Calculated properties

formula, case, functional, remark, "core-level Hf 4f7/2 binding energy (from the vacuum level of the adsorbate-free surface, calibrated to one measured line) [eV]"
bare monoclinic HfO2(001), "surface Hf atom (bonded to 6 O, and to Cl of the adsorbate; 1.0 Å below the adsorbate-free surface's top heavy atom) beside reacted TaCl5 (split into Cl4Ta (on Hf and O) and Cl (on Hf)), coverage 0.95 per nm²", PBEsol ΔSCF on r2SCAN+rVV10 geometries, "its lab check passed, but had no case like this; the surface is metastable, as it has a lower form; its calibration, in a metal, may not carry over; other products may be lower; less sure for a transition metal in a compound", 22.06